amorphous In-Ga oxide (In:Ga = 1:2), Ga atom (neighbours O at 1.83, 1.84 and 1.86 Å; H at 1.63 Å; nearest metal Ga at 2.84 Å; 1.63 Å from the defect) at an O vacancy holding one H (charge +1; as H on metal; the missing O was bonded to 2 In and 2 Ga; nearest metals Ga at 1.9 Å, In at 2.1 Å, In at 2.3 Å, Ga at 2.5 Å and Ga at 3.7 Å) | HSE06 on r²SCAN geometries (remark: such values missed their lab check; a learned potential made the glass; the structure isn't a minimum in HSE06) | ⁷¹Ga quadrupole coupling constant (C_Q) 23.9 MHz | asymmetry ηQ of the quadrupole coupling tensor 0.53
gas-phase protolysis Ru(CH3)Cp(CO)2 + HI → Ru(CH3)I(CO)2 + CpH | PW6B95-D3(BJ)//ωB97X-D3(BJ) (remark: the same calculation in ωB97M-V missed its lab check on activation energies) | ΔH‡ (298 K, singlet path, vs. separated reactants) 105.7 kJ mol⁻¹
Pca2₁ HfO₂ with 12.5% Sc on cation sites, compensated by vacancies on 3.12% of O sites, (111) film at -2% biaxial strain, one quasi-random Hf28Sc4O62 cell, lowest unconstrained path found for polarization reversal in 32 formula units | LDA (remark: not checked against measurements) | polarization reversal barrier 22.3 meV per formula unit
one Al atom on a perfect, vacancy-free 1T-PtSe₂ ML sheet (freestanding) | rev-vdW-DF2 on r²SCAN+rVV10 geometries (remark: the same calculation in r2SCAN+rVV10 missed its lab check; may not be converged; at its deepest site the atom has taken the place of one Pt, which it pushed off) | adsorption energy at the most stable site, relative to the isolated atom (positive = bound) 3.81 eV
reaction of adsorbed Ir(acac) with adsorbed H to give adsorbed Ir and adsorbed Hacac on Ir(100), Hacac: acetylacetone (enol), acac: acetylacetonate | optB88-vdW//rev-vdW-DF2 (remark: the same calculation in rev-vdW-DF2 missed its lab check; the saddle is only one stage's, and another may be higher; DFT didn't follow the whole path) | energy barrier measured from the isolated adsorbed reactants 1.35 eV
intermediate local minimum on the potential energy surface of the gas-phase protolysis SiCl(CH₃)₃ + PH₃ → CH₃Si(CH₃)₂PH₂ + HCl, singlet, whose only reacting bonds are the old H-P and the new Si-P | r²SCAN-D4//ωB97X-D3(BJ) (remark: not checked against measurements) | enthalpy change from the free reactants at 298 K 111.9 kJ mol⁻¹
amorphous In-Zn oxide (In:Zn = 1:5), O atom (bonded to 4 Zn; 3.01 Å from the defect) at interstitial H (charge -1; as H on metal; nearest metals Zn at 1.6 Å, Zn at 1.7 Å, Zn at 2.9 Å, Zn at 3.2 Å and Zn at 3.2 Å) | LAK on r²SCAN geometries (remark: such values missed their lab check; a learned potential made the glass; usually not the lowest form at this charge; includes a lasting rearrangement of the glass) | ¹⁷O quadrupole coupling constant (C_Q) 1.43 MHz
In-Ga-Zn oxide (amorphous, 10:1:1 metal atomic ratio), O atom (neighbours In at 2.04 Å (which has 6 O), In at 2.12 Å (6 O), In at 2.13 Å (6 O); 3.47 Å from the defect) at an O vacancy holding one H (charge +1; as H on metal; the missing O was bonded to 4 In; nearest metals In at 2.0 Å, In at 2.5 Å, In at 2.6 Å, In at 3.4 Å and In at 4.2 Å) | r2SCAN (remark: not checked against measurements; a learned potential made the glass; without the cell's charged background, about 0.2 eV higher per unit of positive charge; with the core hole its sign may differ) | O 1s binding energy shift in the initial-state approximation, relative to the O mean in the pristine film -0.44 eV | initial-state O 1s core-level binding energy shift relative to the same atom in the defect-free structure -0.26 eV
bixbyite indium(III) oxide, Te atom occupying an O lattice site, net spin 1 μB at charge +1 and 0 μB at charge 0 | r²SCAN + one-dimensional multiphonon theory with HSE06 coupling (remark: one charge is never the lowest (negative U); the host also self-traps holes; depends on where the coupling is taken; such values missed their lab check badly, and real capture can be far faster) | direct multiphonon hole capture cross-section at 300 K, charge state 0 5.2e-17 cm²
Pt_S in free-standing monolayer 1T-SnS₂ | r²SCAN+rVV10 (remark: not checked against measurements) | neutral formation energy from fcc Pt and α-S 1.93 eV
dissociation of adsorbed Al(CH₂CHCH₂)Cl₂ into adsorbed AlCl₂ and CH₂CHCH₂ on the Al-terminated NiAl(100) surface | harmonic transition-state theory on optB88-vdW//rev-vdW-DF2 (remark: the same calculation in rev-vdW-DF2 missed its lab check on barriers) | log10 of the forward rate coefficient in s⁻¹ at 200 °C 11.5 | log10 of the forward rate coefficient in s⁻¹ at 300 °C 11.7 | log10 of the forward rate coefficient in s⁻¹ at 400 °C 11.9 | log10 of the reverse reaction rate per site in s⁻¹ at unit coverages and 300 °C 7.8 | common logarithm of the reaction probability per molecule striking the surface from the gas at 300 °C 0.0
beta-gallium(III) oxide, Zn atom occupying a Ga lattice site neighboring a Cl atom occupying an O lattice site, charge +1, spin 1/2, on the Ga site with 4 O at a mean 1.84 Å and the O site with 3 Ga at a mean 1.91 Å, about C1 symmetry, nucleus: Cl with 1 Zn at 2.31 Å and 2 Ga at 2.35 to 2.37 Å, part of the defect, 3.18 Å from the atom with the most spin | HSE06 (remark: the isotropic part lacks core polarization; in a test radical the isotropic part was over 25% off the all-electron value) | ³⁵Cl isotropic hyperfine coupling constant -0.47 MHz | ³⁵Cl dipolar hyperfine constant T (A∥ = a_iso + 2T) 1.05 MHz
amorphous Ga-Zn-O with Ga:Zn = 1:1, O atom (bonded to 1 Ga and 2 Zn at 1.80 to 1.95 Å) (the highest in coupling of 3 such), defect-free, quenched sample 6 | LAK on r²SCAN geometries (remark: such values missed their lab check; a learned potential made the glass) | ¹⁷O quadrupole coupling constant (C_Q) 4.53 MHz
amorphous In-Zn-O with In:Zn = 2:1, O atom (bonded to 1 In and 3 Zn; 3.51 Å from the defect) at an O vacancy (charge 0; the missing O was bonded to 3 In; nearest metals In at 1.3 Å, In at 1.7 Å, In at 3.4 Å, Zn at 3.5 Å and In at 3.5 Å) | LAK on r²SCAN geometries (remark: such values missed their lab check; a learned potential made the glass; the structure isn't a minimum in HSE06; it may ionize in a larger cell; includes a lasting rearrangement of the glass) | ¹⁷O quadrupole coupling constant (C_Q) -2.27 MHz
the aqueous conversion of [WCl2(OH)3(H2O)]⁻ (octahedral, triplet) to [WCl2(OH)3]⁻ (trigonal bipyramidal, triplet), balanced by liquid water | ωB97M-V/SMD//B3LYP-D4 with no outer waters (remark: not checked against measurements) | standard Gibbs energy change (ΔG°, 25 °C) 0.0 kJ mol⁻¹
AlN(0001) terminated by NH₂ on 75 % and NH₃ on 25 % of the top-layer Al atoms, one impact of a neutral 50 eV Ar atom, incident along the normal, on a line that passes 0.88 Å from H 0.5 Å above the top and 0.77 Å from H 0.3 Å above the top, slab at 0 K | r²SCAN molecular dynamics (remark: not checked against measurements; a longer run might end differently; one trajectory, not a mean) | number of the slab's bonds left broken between the atoms that remain, after relaxing 3 | N_new, new bonds in the slab between remaining atoms after relaxing 8
θ-Al2O3 [C2/m], Hf on Al's site next to a vacancy of O, in its lowest form at each charge | DD-r²SCAN (remark: not checked against measurements) | trace of the relaxation volume tensor for q = -1, EF at the VBM 8.3 Å3 | defect relaxation volume in charge state -1 at EF = E_CBM 1.0 Å3 | biaxial strain coefficient of the formation energy ((001) plane, tensile strain positive) in charge state -1, Fermi energy at the valence-band maximum -260 meV/% | ∂E_form/∂ε for [100] uniaxial loading with free lateral relaxation, tensile strain positive, charge -1, Fermi energy at the VBM 5 meV/%
reaction CH3OH* → CH3* + OH* on Rh(211) precovered with 1.7 hfac per nm², 1.78 nm² cell, hfac: hexafluoroacetylacetonate | r²SCAN+rVV10//rev-vdW-DF2 (remark: not checked against measurements; the layer has a lower arrangement that the search missed; the search may have missed a lower arrangement of the layer; the slab's lower magnetic state isn't used) | reaction energy for separately adsorbed reactants and products -0.68 eV
β-Si₃N₄(0001) terminated with 6.0 OH nm⁻² and 6.0 NH nm⁻², ordered monolayer of the silanetriol C12H28O3Si (O-H* + R-Si(OH)3 → O-Si(OH)2R* + H2O, R = dodecyl), 4 molecules per nm², 2 per cell | rev-vdW-DF2 (remark: this kind of calculation missed its lab check; the silanes aren't cross-linked) | d_SAM (top uncoated-surface atom to top adsorbate atom, excl. H) 13.5 Å
regular silicon–oxygen bond near the interface of SiO₂ on germanium(001), 1.8 Å into the amorphous SiO2 from interface 1, total charge 0, reaction: Si-O + H2 → Si-H + H-O | HSE06 (remark: one path at one site in one model; may include a change elsewhere in the stack; not checked against measurements) | forward reaction barrier 2.37 eV | energy of the transition state relative to the final state 1.27 eV | energy change of the reaction (products minus reactants) 1.10 eV
zinc oxide, Sb atom occupying a Zn lattice site, net spin 0 μB at charge +3 and 1 μB at charge +2, in a metastable form at charge +3 | HSE06 (remark: one charge is never the lowest (negative U); such energies were too low in their lab check) | vertical absorption energy for exciting an electron from the defect at charge +2 to the conduction band 2.29 eV | vertical emission energy for radiative hole capture at charge state +2 0.26 eV
ruthenium aluminide [Pm3̄m], Ir diffusing by the vacancy mechanism, on Al's site, paired with a vacancy of Al | optB86b-vdW on r²SCAN geometries (remark: the same calculation in r2SCAN missed its lab check; an upper bound; the vacancy wasn't relaxed in its final electronic state) | extrinsic diffusion activation energy (fixed vacancy concentration) 2.82 eV
HCl on CoSi₂(111) with Si termination and an Cl precoverage of 9.0 per nm², 1.12 nm² cell | rev-vdW-DF2 (remark: the surface itself rearranges; may include a further rebuilding of the surface) | chlorine–hydrogen bond length in the adsorbate 1.29 Å
bare Ta(110), C atom (in C14H17Ru; bonded to H, 2 C and Ru, and to Ta of the surface) of reacted Ru(EtCp)2 (split into C14H17Ru (on Ta) and H (on Ta)), coverage 0.81 per nm² | PBEsol ΔSCF on r²SCAN+rVV10 geometries (remark: not checked against measurements; other products may be lower) | core-level C 1s binding-energy shift (relative to C bonded to H, 2 C and Ru in gaseous Ru(EtCp)2, the lower in binding energy of 2 such, after adding the adsorbate-free surface's work function) -0.21 eV
ordered ZnSe₀.₂₅S₀.₇₅ [P4̄3m], interstitial Mg atom, an ordered alloy | r2SCAN (remark: the guest may have taken a host atom's site) | Bader charge of the Mg atom in charge state 0 1.66 e
single O vacancy near where noncrystalline Al₂O₃ meets the (112̄0) face of ZnO, 5.3 Å into the amorphous Al2O3 from interface 1, total charge +2, reaction: H in the O vacancy + H on a nearby anion → the vacancy + H2 | r2SCAN (remark: one path at one site in one model; the reactants have a lower arrangement; not checked against measurements) | forward reaction barrier 0.17 eV | energy change of the reaction (products minus reactants) -0.67 eV
an N vacancy near the interface of Si3N4 on the polar faces of Al0.25Ga0.75N, 0.8 Å into the Al0.25Ga0.75N from interface 2, the N face, (000-1), of Al0.25Ga0.75N against Si3N4, total charge +2, reaction: H in the N vacancy → the vacancy + H on a nearby anion | HISS + transition-state theory with a kT/h prefactor (remark: one path at one site in one model; not checked against measurements) | log10 of the forward rate constant (s⁻¹) from the ZPE-corrected barrier at 125 °C -13.9 | log10 of the forward rate constant (s⁻¹) from the ZPE-corrected barrier at 400 °C -2.7 | log10 k_−1 (k_−1 in s⁻¹, reverse step, ZPE-corrected) at 125 °C -30.5 | log10 k_−1 (k_−1 in s⁻¹, reverse step, ZPE-corrected) at 400 °C -12.5
bare (111)-oriented aluminum surface, ordered monolayer of the thiol C6HF5S (R-SH → RS* + ½ H2, R = pentafluorophenyl), 2.9 molecules per nm², 1 per cell | BEEF-vdW on rev-vdW-DF2 geometries (remark: not checked against measurements; a thicker slab binds a little more weakly) | SAM formation energy per molecule vs the unfunctionalized surface and gas-phase precursor (negative if exothermic) -1.34 eV
bare rutile SnO2(110), ordered monolayer of the phosphonic acid C12H11O3P (R-PO(OH)2 → RPO3H* + H*, R = biphenyl-4-yl, H* on a surface anion), 3.11 molecules per nm², 2 per cell | rev-vdW-DF2 (remark: this kind of calculation missed its lab check; sensitive to the slab's thickness; such tilts were far too large; a proton has passed between the heads, so the equation gives their average form) | avg. tail tilt vs. surface normal 43 degrees
amorphous In-Ga-Zn oxide (In:Ga:Zn = 3:2:1), O atom (bonded to 3 In and 1 Ga; 2.95 Å from the defect) at an O vacancy holding two H (charge 0; as two H on metals; the missing O was bonded to 2 In and 1 Ga; nearest metals Ga at 2.0 Å, In at 2.0 Å, In at 2.2 Å, Ga at 3.2 Å and Ga at 3.4 Å) | LAK on r²SCAN geometries (remark: such values missed their lab check; a learned potential made the glass) | ¹⁷O quadrupole coupling constant (C_Q) 3.13 MHz
shorted metal-ferroelectric-metal structure of Pca2_1 ZrO₂(001) with Ti-terminated TiC(111) as top and bottom electrodes, 8 cation planes thick, rock-salt TiC strained to fit the film, abrupt single-domain model, polarization counted from cubic fluorite | PBEsol on r²SCAN+rVV10 geometries (remark: the same calculation in r2SCAN+rVV10 missed its lab check; includes any change in the interface's bonding) | n-type SBH difference between polarization states (away from minus toward the electrode) 0.11 eV
Al(C2H5)2(Cp)* → Al(C2H5)(Cp)* + C₂H₅* on the Al/Rh-terminated RhAl(110) surface | RPBE//rev-vdW-DF2 (remark: an adsorbate's ring lies on the surface, and has nearly left its metal) | Ea from the adsorbed reactant 0.24 eV